We ran hybrid DFT (HSE06) on the Al–Ta complex (Al_Hf–Ta_Hf) in polar orthorhombic HfO2 [No. 29] (charge +1, spin 1/2, about C1 symmetry, nucleus: O with 1 Al at 1.96 Å and 2 Hf at 2.04 to 2.17 Å, 2.4 Å from the atom with the most spin) (remark: the electron may be partly the host's own) and found that its Fermi contact hyperfine coupling a_iso of ¹⁷O is -29.7 MHz, its uniaxial hyperfine constant b of the oxygen-17 nucleus (A∥ = a + 2b) is -25.3 MHz, its nuclear quadrupole coupling constant of ¹⁷O is -1.75 MHz, its quadrupolar asymmetry parameter η_Q is 0.51, its site spin magnetisation (Voronoi-cell integration) is 0.149 electrons and its s-orbital spin population in the atom's PAW sphere is 0.005 electrons. We ran r2SCAN+rVV10 on the band of the Si-O stretch of O bonded to Hf and Si (mixed with the symmetric N-C stretch of CH3 bonded to N; the lower in wavenumber of 2 such; one mode per cell) at the reacting site after the step Hf-O-H* + SiH(NMe2)3 → Hf-O-SiH(NMe2)2* + HNMe2 (earlier: HfCl4 binds at O-H and loses Cl as HCl, then H2O replaces the grafted group's Cl with OH, releasing HCl (three times)) on hydroxylated α-cristobalite SiO2(101) (single silanols, 4.9 OH/nm²) (slab model with a cell area of 1.6 nm²) (remark: not checked against measurements; the product may have lower forms) and found that its I_IR per cell (E ⊥ surface) is 190 km/mol. We ran HSE06+D3(BJ)//r2SCAN+rVV10 on Zn4 cluster on freestanding monolayer MoS2 with one in 16 top S atoms missing (lowest-lying isomer found, unreacted with the support) (remark: the same calculation in r2SCAN+rVV10 missed its lab check) and found that its binding energy per atom relative to free atoms (positive = bound) is 1.04 eV. We ran r2SCAN-D4/SMD//B3LYP-D4 on the aqueous cleavage of the Sn-O bond of Sn(OH)3-OZn(OH)(H2O)2 (a cluster model of an oxide of In, Ga, Zn or Sn, such as IGZO or ITO) by oxalic acid (3 additional explicit water molecules, 1 M etchant, pathway in which the metal first binds the incoming group) (remark: this method missed its lab check; includes the metal's uptake of water; the metal may hold too few waters; forms with a further bridge, which can be much lower, were left out) and found that its G(product complex) − G(separated reactants) at 25 °C is -173.8 kJ/mol. When a Cl atom (bonded to Ta; Cl-Ta 2.22 Å) of intact adsorbed TaCl5 on clean (0001) surface of β-Si3N4 (adsorbate coverage of 0.67 per nm²) is calculated with r2SCAN ΔSCF on r2SCAN+rVV10 geometries (remark: not checked against measurements; the surface is metastable, as it has a lower form; partly dissociated, with a bond stretched by over 18%; less sure, as electrons probably drifted into a level that the hole pulls down), the E_B(Cl 2p3/2) minus mean E_B of the 5 Cl bonded to Ta in gaseous TaCl5 is -0.48 eV and the CLS_FS of Cl 2p3/2 with respect to Cl bonded to Ta in gaseous TaCl5, a mean over 5 such atoms is -1.49 eV. When a NH-decorated O vacancy near the interface of monoclinic HfO2(001) on an amorphous SiO2 layer (a-SiO2 side of interface 1, d = 2.0 Å) is calculated with HISS (remark: one site in one model; a nearby site is lower; a lower state of another sort isn't counted; not checked against measurements), the dissociation energy into the defect plus a free NH radical (positive if bound), charge 0 conserved is 6.59 eV and the binding energy (positive if bound) relative to a free NH radical (Fermi level at the CBM of monoclinic HfO2) is 6.59 eV. We ran HSE06-D3(BJ)//r2SCAN+rVV10 on the reaction Sn* + 4 F* + C2H6(g) → Sn vacancy + SnF3(C2H5)(g) + HF(g) at a top Sn atom (originally bonded to 5 O and 1 F) on surface-fluorinated rutile-type SnO2(110) with an areal F density of 9.3 nm⁻² (in-plane supercell area: 1.29 nm2) (remark: r2SCAN+rVV10 missed its lab check on which materials etch; sensitive to the slab's thickness) and found that its overall reaction energy per atom removed is 5.89 eV. We ran hybrid DFT (HSE06) on the Be–Sn complex (Be_C–Sn_C) in diamond (C) (charge +1, spin 1/2, about Cs symmetry, nucleus: C with 4 C at 1.52 to 1.55 Å, 2.37 Å from the atom with the most spin, mean of 4 alike) and found that its isotropic ¹³C hyperfine coupling constant is 8.77 MHz, its anisotropic ¹³C HFC A_aniso (A∥ = A_iso + 2A_aniso) is 3.06 MHz, its site spin magnetisation (Voronoi-cell integration) is 0.020 electrons, its s-orbital spin population in the atom's PAW sphere is 0.002 electrons and its p-projected spin magnetization within the atom's PAW sphere is 0.015 electrons. We ran HSE06 at r2SCAN's lattice on the C–Y complex (C_O–Y_Hf) in HfO4Zr [No. 7] (polar ortho. phase, Hf and Zr (001) planes stacked alternately, O site of coordination number 4, net charge -1, C1 defect symmetry) and found that its d(C–O) at the defect is 1.558 Å. When interstitial Ta in 2H-MoTe2 [P63/mmc] is calculated with r2SCAN+rVV10 with HSE06 band edges (remark: a lower state may be missing; not converged with the cell's size; such peaks were too low in GaN), the photoluminescence peak energy for radiative recombination of a conduction-band electron with the defect in charge state +1 is 0.69 eV. When the recoil ejection of Mo from the surface of initially bare Mo(110), then modified (added S: 1.2 per nm²) (kick along the outward normal to the Mo atom, which has 10 Mo-Mo and 1 Mo-S bonds to the surface and lies 1.66 Å below the highest atom, 0.84 nm² cell at 0 K) is calculated with r2SCAN+rVV10 on r2SCAN geometries (remark: the same calculation in r2SCAN missed its lab check on differences between elements' cohesive energies), the unrelaxed removal energy of neutral Mo (all atoms fixed) is 7.72 eV. We ran r2SCAN ΔSCF on an In atom (neighbours O at 2.04, 2.10, 2.10, 2.12, 2.37 and 2.50 Å; nearest metal Zn at 3.05 Å; 2.33 Å from the defect) at interstitial H (charge +1; as a hydroxyl; nearest metals In at 2.3 Å, In at 2.5 Å, In at 2.6 Å, Zn at 2.7 Å and In at 2.8 Å) in non-crystalline In–Ga–Zn oxide with [In]:[Ga]:[Zn] = 3:2:1 (remark: not checked against measurements; a learned potential made the glass; without the cell's charged background, about 0.2 eV higher per unit of positive charge) and found that its In 3d binding energy relative to the average for indium in the defect-free film is 0.33 eV. We ran HSE06 + transition-state theory with a kT/h prefactor on a regular O atom near the interface of Al2O3 on cation-terminated In0.5Ga0.5As(001) (0.5 Å into the amorphous Al2O3 from interface 1, the upper cation-terminated (001) face of In0.5Ga0.5As against Al2O3, total charge +1, reaction: H in a bond of the channel → H on the interface's O) (remark: one path at one site in one model; the bonds that change differ from those named; not checked against measurements) and found that its base-10 logarithm of the zero-point-corrected forward rate in s⁻¹ at 125 °C is 2.8 and its base-10 logarithm of the zero-point-corrected forward rate in s⁻¹ at 400 °C is 7.1. When polar orthorhombic ZrO2 whose cation sites are 3.12% Y and 3.12% Gd, with 1.56% of the O sites vacant to compensate (zero external stress, one Zr30YGdO63 SQS supercell, one domain, index 1 for the long axis and 3 for the polar axis, pointing along P relative to fluorite) is calculated with DFT (r2SCAN) (remark: not checked against measurements), the elastic stiffness C44 is 80 GPa, the elastic stiffness C55 is 72 GPa and the elastic stiffness C66 is 106 GPa. When an H atom (neighbours Ga at 1.60 Å (which has 3 O), In at 2.12 Å (5 O); nearest O at 2.51 and 2.75 Å) at an O vacancy holding one H (charge -1; as H on metal; the missing O was bonded to 1 In, 1 Ga and 1 Zn; nearest metals Ga at 1.7 Å, In at 2.0 Å, Zn at 2.2 Å, Ga at 3.2 Å and Ga at 3.7 Å) in non-crystalline In–Ga–Zn oxide with [In]:[Ga]:[Zn] = 1:4:1 is calculated with HSE06 on r2SCAN geometries (remark: such values missed their lab check, which had only other elements; a learned potential made the glass; metals trap two of the electrons, and in HSE06 such forms are almost never as stable as charge +1), the ²H quadrupole coupling C_Q (eQV_zz/h) is 0.078 MHz and the η_Q is 0.12. When an isolated B adatom on Rh(111) is calculated with transition-state theory on r2SCAN+rVV10 with PBEsol's prefactor (remark: this method missed its lab check on barriers; the slab's magnetism may be an artefact), the hop frequency per pathway in the easiest direction at 25 °C is 44000 s⁻¹, the hop frequency per pathway in the easiest direction at 100 °C is 2.1e+06 s⁻¹, the hop frequency per pathway in the easiest direction at 250 °C is 1.7e+08 s⁻¹ and the hop frequency per pathway in the easiest direction at 400 °C is 2e+09 s⁻¹. We ran collision-limit rate theory on PW6B95-D3(BJ)//ωB97X-D3(BJ) on the gas-phase protolysis HfHF3 + H2 → HfH2F2 + HF (remark: the same calculation in ωB97M-V missed its lab check on rates; no saddle was found, and the real rate may be far lower) and found that its upper limit to log₁₀ k at 100 °C (high-pressure limit, k in cm³ molecule⁻¹ s⁻¹) is -39.0, its upper limit to log₁₀ k at 200 °C (high-pressure limit, k in cm³ molecule⁻¹ s⁻¹) is -32.4, its upper limit to log₁₀ k at 300 °C (high-pressure limit, k in cm³ molecule⁻¹ s⁻¹) is -28.1 and its upper limit to log₁₀ k at 400 °C (high-pressure limit, k in cm³ molecule⁻¹ s⁻¹) is -25.1. When the reaction MoO2Cl2* + SiCl3* → MoO2Cl* + SiCl4* on the Si-terminated Mo5Si3(110) surface is calculated with harmonic transition-state theory on optB88-vdW//rev-vdW-DF2 (remark: the same calculation in rev-vdW-DF2 missed its lab check on barriers), the log10 of the forward rate constant in site⁻¹ s⁻¹ at 200 °C and unit coverages is 2.3, the log10 of the forward rate constant in site⁻¹ s⁻¹ at 300 °C and unit coverages is 4.3, the log10 of the forward rate constant in site⁻¹ s⁻¹ at 400 °C and unit coverages is 5.6 and the log₁₀(k_−1/s⁻¹), reverse step, per site with θ = 1 for each reacting adsorbate, T = 300 °C is 9.5. When a Ga atom (bonded to 4 O and 1 H; to 5 O without the defect; 1.78 Å from the defect) at an O vacancy holding one H (charge +1; as H on metal; the missing O was bonded to 3 Ga; nearest metals Ga at 1.7 Å, Ga at 2.1 Å, Ga at 2.2 Å, Ga at 3.4 Å and Ga at 3.6 Å) in a-In-Ga-O (cation ratio In:Ga = 1:5) is calculated with LAK on r2SCAN geometries (remark: such values missed their lab check; a learned potential made the glass; the structure isn't a minimum in HSE06; the sign means little, as η is near 1), the quadrupole interaction constant C_Q of the ⁷¹Ga nucleus is 30.8 MHz. We ran DFT (r2SCAN) on Y on Al's site next to interstitial N in wurtzite AlN [P63mc] (charge -1, atom: N with 1 N at 1.49 Å, 2 Al at 1.76 to 1.87 Å and 1 Y at 2.19 Å, part of the defect) and found that its N Bader charge q (ground state) is -1.50 e and its shift in the QTAIM atomic charge of N from its value in the defect-free crystal is 0.90 e. We ran rev-vdW-DF2 on the reaction HCOOH* → HCO* + OH* on Ir(211) precovered with 1.6 acac per nm² (1.82 nm² cell, acac: acetylacetonate) (remark: this method missed its lab check on clean surfaces' barriers; the layer has a lower arrangement that the search missed; counts from the reactant's rearranged layer; the top may be too high, as its layer is in a higher form than the reactant's; the search may have missed a lower arrangement of the layer; the clean surface's cell may differ in width) and found that its transition-state destabilisation relative to the clean surface, both energies referenced to the gas (positive = less stable) is 0.30 eV. We ran r2SCAN+rVV10 on the reaction Ga-O + HBr → Ga-Br + H-O of one molecule with one Ga-O bond in Ga2O3 in the amorphous state (for one representative 1.84 Å Ga–O bond, attacked Ga coordinated by 4 O, leaving O by 3 Ga, at 114° and 114° to the breaking bond) (remark: this method missed its lab check on reaction energies; a learned potential made the glass; other bonds change too; the search is unsure in glasses with a metal; the molecule falls apart with no barrier; the attacked bond doesn't fully break; includes a lasting rearrangement of the glass) and found that its ΔE_rxn (vs. free molecule + empty glass, negative = favourable) is 1.27 eV. We ran r2SCAN on r2SCAN+rVV10 geometries on the reaction Zn-O + NH3 → Zn-NH2 + H-O of one molecule with one Zn-O bond in InGaZnO4 in the amorphous state (for one 2.01 Å bond taken as typical, with O (coordinated to 2 Zn and 2 In, at 107°, 118° and 127° to the bond) displaced from the attacked Zn (4-fold coordinated by O)) (remark: not checked against measurements; a learned potential made the glass; other bonds change too; the search is unsure in glasses with a metal) and found that its initial-state energy (molecule next to the bond) referenced to the free gas and the bare glass is 2.59 eV. When 2H-MoTe2 (P63/mmc) with Si on 2.08% of the Te sites (5.4×10²⁰ cm⁻³) (bulk layered crystal, periodic array of neutral dopants, at the undoped r2SCAN+rVV10 lattice, no spin-orbit coupling) is calculated with r2SCAN on r2SCAN+rVV10 geometries (remark: not checked against measurements; one dopant per cell can't show mixed charge states), the host-band free-carrier count per dopant is 0.00.